When an O atom (bonded to 3 In and 1 Ga at 1.84 to 2.31 Å) in InGaZnO₄ (amorphous, quench rate = 3 K/ps) (no defects, quench #8) is calculated with r2SCAN with semicore states (remark: such values missed their lab check; a learned potential made the glass), the ¹⁷O QCC (C_Q) is 2.29 MHz.